First-principles data

compound; space group; system; method; remark; result
α-cristobalite SiO2(101) surface with 4.9 single silanol groups per nm²; -; band of the O-H stretch of OH bonded to Si (one mode per cell) at the reacting site after the step O-HfCl3* + NH3 → O-HfCl2(NH2)* + HCl (earlier: HfCl4 binds at O-H and loses Cl as HCl), in-plane cell area of 1.6 nm²; r²SCAN+rVV10; "such values missed their lab check in r2SCAN+rVV10; the product may have lower forms"; "harmonic wavenumber 3823 cm-1; anharmonic wavenumber (Morse estimate) 3638 cm-1; harmonic wavenumber with D in place of H 2784 cm-1"
H-saturated Si(100)-2×1 (two H per dimer, one on each Si); -; gain peak (mostly the antisymmetric deformation of CH3 bonded to Si) in the infrared difference spectrum (after less before, reacting groups only, field normal to the surface, 20 cm-1 line width) of the step Si-H* + SiMe3(NMe2) → Si-SiMe3* + HNMe2, in-plane cell area of 1.2 nm²; r²SCAN+rVV10; the product may have lower forms; harmonic wavenumber 1439 cm-1
NH2/NH-terminated β-Si3N4(0001) (6.0 NH2 nm⁻², 6.0 NH nm⁻²); -; band of the N-H stretch of weakly hydrogen-bonded NH bonded to two Si (2 modes per cell) at the reacting site before the step N-H* + Si(nPr)Cl3 → N-Si(nPr)Cl2* + HCl, in-plane cell area of 1.5 nm²; rev-vdW-DF2; such values missed their lab check in r2SCAN+rVV10; harmonic wavenumber (intensity-weighted mean) 3260 cm-1
monoclinic HfO2; P21/c; interstitial H next to interstitial O, charge +1, at a 3-fold site of O, C1 symmetry, local vibrational mode: the 3rd highest of 4, mainly a stretch of O-O; RPBE at r²SCAN's lattice; its lab check passed, but had no case like this; harmonic wavenumber 848 cm-1
α-Al2O3(0001) (hydroxylated, bridging OH: 15.3 nm⁻²); -; "band of the O-H stretch of hydrogen-bonded OH bonded to two Al (the higher in wavenumber of 2 such; one mode per cell) at the reacting site after the step O-H* + SiMe3(NMe2) → O-SiMe3* + HNMe2, in-plane cell area of 1.4 nm²"; GGA-PBEsol; "such values missed their lab check in r2SCAN+rVV10; the product may have lower forms"; harmonic wavenumber 3562 cm-1
4H-SiC; -; nitrogen interstitial defect paired with a nitrogen interstitial defect (N_i–N_i), 4H polytype, charge -2, Cs symmetry, local vibrational mode: the 2nd highest of 6 found about its light atoms, mainly a stretch of C-N; PBEsol at r²SCAN's lattice; further local modes may be missing; harmonic wavenumber 1146 cm-1